Computed values

formula & case & theory & remark & reaction energy with the products still adsorbed, referenced to the separated reactants [eV] \\
\hline
amorphous HfO2 with 6.7 OH per nm² & reaction [C6H5FN]* + HfCl4 → Cl* + [C6H5FN]HfCl3 at a full inhibitor layer of FC6H4NH2 (bound by FC6H4NH2 + OH* → C6H5NF* + H2O; 3.3 per nm²), 1.19 nm² cell & optB88-vdW//r²SCAN+rVV10 & not checked against measurements; in the adsorbed product the ligand only bridges to the surface; one patch of a glass that a learned potential made & -0.59 \\